{"compound": "amorphous phase of InGaZnO₄ (270 K/ps quench)", "system": "Zn atom (neighbours O at 1.93, 1.96, 2.17 and 2.38 Å; H at 1.66 Å; nearest metal In at 2.65 Å; 1.66 Å from the defect) at an O vacancy holding one H (charge -1; as H on metal; the missing O was bonded to 1 In, 1 Ga and 1 Zn; nearest metals Zn at 1.6 Å, In at 2.0 Å, Ga at 2.5 Å, Zn at 3.1 Å and Zn at 3.5 Å)", "method": "LAK on r2SCAN geometries", "remark": "such values missed their lab check; a learned potential made the glass; it may ionize in a larger cell; metals trap two of the electrons, and in HSE06 such forms are almost never as stable as charge +1; includes a lasting rearrangement of the glass", "⁶⁷Zn quadrupolar coupling constant C_Q [MHz]": 44.7, "η (EFG)": 0.36}
{"compound": "amorphous InGaZnO_x (In/Ga/Zn molar ratio 1/1/4)", "system": "Zn atom (bonded to 5 O; 3.22 Å from the defect) at an O vacancy holding one H (charge -1; as H on metal; the missing O was bonded to 2 Ga and 1 Zn; nearest metals Ga at 1.8 Å, Zn at 1.9 Å, Ga at 2.7 Å, Ga at 3.1 Å and Ga at 3.4 Å)", "method": "HSE06 on r2SCAN geometries", "remark": "such values missed their lab check; a learned potential made the glass; it may ionize in a larger cell; metals trap two of the electrons, and in HSE06 such forms are almost never as stable as charge +1", "⁶⁷Zn quadrupolar coupling constant C_Q [MHz]": 7.6}